Simulation summary

With r²SCAN+rVV10, we obtain for a surface O atom (bonded to 2 In, and to C of the adsorbate; 0.7 Å below the adsorbate-free surface's top heavy atom) beside intact adsorbed HCOOH on In2O3(111) (bixbyite, hydroxylated, bridging OH: 3.4 nm⁻²) (coverage 0.56 per nm²) (remark: at best metastable, as a reacted form is lower) a shortest O–In bond of 2.12 Å, a maximum O–In bond length of 2.19 Å and a d(O–C_ads) of 1.42 Å.